DFT results

Calculations on K2PbF2I4 (I4/mmm) with DFT (LDA) yield an orientationally averaged effective hole mass (harmonic average) of 0.807 m_e.
Calculations on CaB2S4 (I4/m) with DFT (r2SCAN) yield an orientationally averaged effective hole mass (harmonic average) of 1.073 m_e.
Calculations on Ag3AsO3 (R3c) (+1.5% biaxial strain in the (0001) plane) with DFT (PBEsol) yield an orientationally averaged effective hole mass (harmonic average) of 1.178 m_e, a strain energy of 1.501 meV per atom and a half-trace of the in-plane stress tensor (compression negative) of 1.405 GPa.
Calculations on YSeCl (No. 59) (on the lattice of YSCl) with MGGAC (remark: doubtful) yield an orientationally averaged effective hole mass (harmonic average) of 0.699 m_e.
Calculations on C4H12I4N2 (P-1) (at 3 GPa) with r2SCAN+rVV10 yield an orientationally averaged effective hole mass (harmonic average) of 1.187 m_e.
Calculations on 6H-silicon carbide (+0.75% shear strain between [1-100] and [11-20]) with optB88-vdW yield an orientationally averaged effective hole mass (harmonic average) of 0.649 m_e. In experiments on SiC (6H, P63mc), the hole mass is 1 m_e (p-type, Hall measurements).
With rVV10, we obtain for C28H12F4N4O2S2 (No. 2) (at 3 GPa) (remark: doubtful: the cell isn't fully relaxed) an orientationally averaged effective hole mass (harmonic average) of 0.867 m_e.
Calculations on Sr4SbPBr2 (No. 11) with DFT (PBEsol) yield an orientationally averaged effective hole mass (harmonic average) of 0.503 m_e.
Calculations on Gd2CN2O2 (No. 164) (+1.5% biaxial strain in the (0001) plane) with hybrid DFT (HSE06) yield an orientationally averaged effective hole mass (harmonic average) of 3.100 m_e and a maximum local spin moment of 6.929 Bohr magnetons.
Calculations on NaCl (R3m) (-3% biaxial strain in the (11-20) plane) with DFT (PBEsol) yield an orientationally averaged effective hole mass (harmonic average) of 1.998 m_e, a strain energy of 1.668 meV per atom and a half-trace of the in-plane stress tensor (compression negative) of -0.171 GPa.
Calculations on PbSnMgTe3 (C2/m) (C2 order with 57% unlike pairs) with mBJ yield an orientationally averaged effective hole mass (harmonic average) of 0.156 m_e.
With DFT (PBEsol), we obtain for ordered Ta0.5Nb0.5N (No. 44) an orientationally averaged effective hole mass (harmonic average) of 0.160 m_e.
With DFT (PBEsol), we obtain for BeZn3Se4 (No. 215) (+1.5% uniaxial strain along [001]) an orientationally averaged effective hole mass (harmonic average) of 0.316 m_e, a strain energy of 0.931 meV per atom and a uniaxial stress σ (positive in tension) of 0.925 GPa.
With DFT (r2SCAN), we obtain for rock-salt aluminum nitride (-3% uniaxial strain along [110], other dimensions held) an orientationally averaged effective hole mass (harmonic average) of 0.613 m_e, a strain energy of 16.81 meV per atom and a uniaxial stress σ (positive in tension) of -22.16 GPa.
With r2SCAN+rVV10, we obtain for HfRe2S3Se2Te (No. 8) (-2.4% biaxial strain in the (001) plane) an orientationally averaged effective hole mass (harmonic average) of 1.529 m_e, a strain energy of 15.90 meV per atom and a half-trace of the in-plane stress tensor (compression negative) of -5.221 GPa.
Calculations on CsRb2ReO4 (No. 121) with DFT (LDA) (remark: doubtful) yield an orientationally averaged effective hole mass (harmonic average) of 2.913 m_e.